Crystal, Symmetry, Case, Functional, Remark, Result
CaSb₂F₁₂, -, "neutral F vacancy (VF) (site 5 of 6) in a sheet, 30 atoms per supercell", HISS, doubtful, ionization energy 9.23 eV
rhombohedral YB, R-3m, "Ga atom occupying a B lattice site (GaB), 1 out of 14", DFT-PBEsol, -, DOS within ~0.4 eV of EF 0.733 states/eV per atom